## Ni₃Rb₂S₄ (Fmmm)
HSE06 results
calculated smallest direct gap: 2.602 eV

## GaIn₄AsSb₄ (R3m)
GGA-PBEsol results
bulk modulus: 46 GPa

## Nb₂TiSiGe₅ (C2)
GGA-PBEsol results
formation energy: -0.5 eV per atom

## La3Zn2Ga (Cmmm), neutral La vacancy (next to 4 Ga and 4 Zn), 24-atom cell
r²SCAN results
density of states within about 0.4 eV of the Fermi level: 0.951 states/eV per atom

## Ba3NiO4 (R-3c), Cd substituting for Ni, 1 in 4
BLYP results
calculated gap between filled and empty levels: 0.620 eV

## CuAlTe2 (I-42d), Mn substituting for Cu, 1 in 8
MACE-MPA-0 (machine-learned potential) results
substitution energy: 0.5 eV

## MnFe3PtPd (Pmm2)
PET-OMat-S (machine-learned potential) results
formation energy: -0.1 eV per atom

## LaPtPdIn (P63mc), (10-10) surface, 4.0 Å film
r²SCAN+SOC results
density of states within about 0.2 eV of the Fermi level: 0.709 states/eV per atom

## copper(II) tetracyanoborate (C2/m), atomically thin sheet, 1L
rVV10 results
cleavage energy: 0.4 J/m²

## Ta₃KRb₂O₉ (P3m1)
HSE06 results
formation energy: -2.7 eV per atom

## In₂Zn (Fm-3m), Cd_In defect, on 1 of 16 sublattice sites
r²SCAN+SOC results
remark: doubtful
density of states within about 0.4 eV of the Fermi level: 0.328 states/eV per atom

## (100)-oriented Pt₃Fe₂ surface (Fdd2), 9.2 Å thick
GGA-PBEsol results
work function: 5.4 eV